r2SCAN shifted to the HSE06 gap gives TlAcBi<sub>2</sub>O<sub>6</sub> (R3) an optical absorption edge at 1 μm⁻¹ (direct transitions only) of 3.31 eV, a calculated absorption onset energy minus bandgap of 0.04 eV, an optical absorption edge at 10 μm⁻¹ (direct transitions only) of 3.34 eV, an absorption coefficient at 589 nm from direct transitions of 0.00 per μm and an ideal solar conversion efficiency of a 0.5 micron thick PV cell without phonon-assisted absorption of 2.2 %. r2SCAN shifted to the HSE06 gap gives NH4Y(SO4)2·H2O (P21/c) an optical absorption edge at 1 μm⁻¹ (direct transitions only) of 7.68 eV, a calculated absorption onset energy minus bandgap of 0.08 eV, an optical absorption edge at 10 μm⁻¹ (direct transitions only) of 8.34 eV, an absorption coefficient at 589 nm from direct transitions of 0.00 per μm and an ideal solar conversion efficiency of a 0.5 micron thick PV cell without phonon-assisted absorption of 0.0 %. r2SCAN shifted to the HSE06 gap gives Na<sub>4</sub>PuMo<sub>4</sub>O<sub>16</sub> (I4<sub>1</sub>/a) an optical absorption edge at 1 μm⁻¹ (direct transitions only) of 3.52 eV, a calculated absorption onset energy minus bandgap of 0.06 eV, an optical absorption edge at 10 μm⁻¹ (direct transitions only) of 5.31 eV, an absorption coefficient at 589 nm from direct transitions of 0.00 per μm and an ideal solar conversion efficiency of a 0.5 micron thick PV cell without phonon-assisted absorption of 0.8 %. r2SCAN shifted to the HSE06 gap predicts that Na2H2S (I4/mmm) has an optical absorption edge at 1 μm⁻¹ (direct transitions only) of 4.85 eV, a calculated absorption onset energy minus bandgap of 0.06 eV, an optical absorption edge at 10 μm⁻¹ (direct transitions only) of 4.94 eV, an absorption coefficient at 589 nm from direct transitions of 0.00 per μm and an ideal solar conversion efficiency of a 0.5 micron thick PV cell without phonon-assisted absorption of 0.0 %. r2SCAN+U shifted to the HSE06 gap predicts that CaLaFeO4 (I4mm) has an optical absorption edge at 1 μm⁻¹ (direct transitions only) of 3.80 eV, a calculated absorption onset energy minus bandgap of 0.14 eV, an optical absorption edge at 10 μm⁻¹ (direct transitions only) of 4.28 eV, an absorption coefficient at 589 nm from direct transitions of 0.00 per μm and an ideal solar conversion efficiency of a 0.5 micron thick PV cell without phonon-assisted absorption of 0.3 %. r2SCAN shifted to the HSE06 gap gives KLi<sub>4</sub>NbO<sub>5</sub> (P-1) an optical absorption edge at 1 μm⁻¹ (direct transitions only) of 5.65 eV, a calculated absorption onset energy minus bandgap of 0.06 eV, an optical absorption edge at 10 μm⁻¹ (direct transitions only) of 5.91 eV, an absorption coefficient at 589 nm from direct transitions of 0.00 per μm and an ideal solar conversion efficiency of a 0.5 micron thick PV cell without phonon-assisted absorption of 0.0 %. r2SCAN+U shifted to the HSE06 gap gives Mg<sub>3</sub>Fe<sub>3</sub>(AsO<sub>4</sub>)<sub>4</sub> (P2<sub>1</sub>/c) an optical absorption edge at 1 μm⁻¹ (direct transitions only) of 4.26 eV, a calculated absorption onset energy minus bandgap of 1.44 eV, an optical absorption edge at 10 μm⁻¹ (direct transitions only) of 5.64 eV, an absorption coefficient at 589 nm from direct transitions of 0.00 per μm and an ideal solar conversion efficiency of a 0.5 micron thick PV cell without phonon-assisted absorption of 0.5 %. r2SCAN shifted to the HSE06 gap predicts that Be2(BO3)Br (R-3c) has an optical absorption edge at 1 μm⁻¹ (direct transitions only) of 6.38 eV, a calculated absorption onset energy minus bandgap of 0.10 eV, an optical absorption edge at 10 μm⁻¹ (direct transitions only) of 7.15 eV, an absorption coefficient at 589 nm from direct transitions of 0.00 per μm and an ideal solar conversion efficiency of a 0.5 micron thick PV cell without phonon-assisted absorption of 0.0 %.